DFT results

When AlGa7S3Se5 (P3m1) ((0001) in-plane biaxial strain of +2.25%) is calculated with HSE06+D3, the average volume per atom is 25 Å³ per atom.

When Co2CrTe4 (C2/m) is calculated with DFT (PBEsol), the average volume per atom is 20 Å³ per atom.

When NiCoGe (I4mm) is calculated with DFT (PBEsol), the average volume per atom is 11 Å³ per atom.

We ran PET-OMat-S (machine-learned potential) on AuCoIn6NiPd (Pm) ((001) in-plane biaxial strain of -3%) and found that its average volume per atom is 19 Å³ per atom.